Computed values

At the ωB97M-V//ωB97X-D3(BJ) level, gaseous SnH2(OH)2 (name: dihydridodihydroxotin) shows an energy change of the cation on relaxation from the neutral geometry of -0.94 eV.
At the ωB97M-V//ωB97X-D3(BJ) level, gaseous SbHCl2 (name: dichlorohydridoantimony) shows an energy of the rearranged cation relative to the cation at the neutral geometry of -1.09 eV and a ΔE for anion relaxation from the neutral equilibrium structure of -1.62 eV.
At the ωB97M-V//ωB97X-D3(BJ) level, gaseous W(CO)4(NH3) (name: amminetetracarbonyltungsten) shows an energy change of the cation on relaxation from the neutral geometry of -0.25 eV and a ΔE for anion relaxation from the neutral equilibrium structure of -0.21 eV.
At the ωB97M-V//ωB97X-D3(BJ) level, gaseous As(SiH3)3 (name: tris(silyl)arsine) shows an energy change of the cation on relaxation from the neutral geometry of -1.14 eV.
According to ωB97M-V//ωB97X-D3(BJ), gaseous TiCl(NH2) (name: amidochlorotitanium) has an energy change of the cation on relaxation from the neutral geometry of -0.24 eV and a ΔE for anion relaxation from the neutral equilibrium structure of -0.08 eV.
At the ωB97M-V//ωB97X-D3(BJ) level, gaseous SnHI3 (name: hydridotriiodotin) shows an energy change of the cation on relaxation from the neutral geometry of -0.64 eV and a ΔE for anion relaxation from the neutral equilibrium structure of -1.15 eV.
At the ωB97M-V//ωB97X-D3(BJ) level, gaseous RuO3F (name: fluorotrioxoruthenium) shows an energy change of the cation on relaxation from the neutral geometry of -0.41 eV and a ΔE for anion relaxation from the neutral equilibrium structure of -0.44 eV.
According to ωB97M-V//ωB97X-D3(BJ), gaseous HfCp2(OH)2 (name: bis(cyclopentadienyl)dihydroxohafnium) has an energy change of the cation on relaxation from the neutral geometry of -0.55 eV.